Simulation summary

1. BaNd₂CoO₅ (100) (space group Immm, no. 71), thickness t = 3.7 Å: r2SCAN surface energy γ 0.95 J/m2
2. Ti₃MnO₈ (space group Cm, no. 8): PBEsol+DMFT largest screened d-shell local moment in the paramagnetic phase 2.896 μB, maximum instantaneous local moment of a d shell 3.106 μB
3. Mg₆Si₂N (space group Fm3̄m, no. 225), cobalt substitutional on magnesium (Co_Mg), on 1 of 48 sublattice sites: LDA (remark: doubtful: it includes the strain energy of another functional's geometry) substitution energy E_sub 1.26 eV
4. Ra₂SrPo₃ (101̄0) (space group P3̄m1, no. 164), thickness t = 8.7 Å: HSE06 IP 4.61 eV